At the r²SCAN with HSE06 band edges level, the Hf_Pr defect in Pr2(HPO3)3·H2O (P21/c) (4e site (0.09, 0.21, 0.46)) shows a no-phonon line energy for hole trapping by the defect in charge state -3 of 5.73 eV, a structural relaxation energy after a defect of charge -3 captures a hole of 1.33 eV, a mean energy of the phonons coupled to hole capture by a centre of charge -3 of 91 meV, a classical barrier for nonradiative hole capture in charge state -3 of 3.63 eV, a vertical emission energy for radiative hole capture by the -3 state of 4.40 eV and a photoluminescence linewidth at room temperature for recombination of a valence-band hole with the defect in charge state -3 of 0.84 eV.

According to r²SCAN with HSE06 band edges, the Li_Ca defect in anorthite (CAS2) (P-1) (2i site at (0.19, 0.08, 0.08)) (remark: further charges may be stable) has a zero-phonon line for electron capture in charge state 0 of 4.87 eV, a relaxation energy for electron capture in charge state 0 of 1.69 eV, an avg. phonon energy (e⁻ capture at q = 0) of 75 meV, a Huang–Rhys factor S (lower bound, electron capture, q = 0) of 22.5, a classical barrier for nonradiative electron capture in the 0 charge state of 1.50 eV and an emission peak energy for radiative electron capture in charge state 0 of 3.18 eV.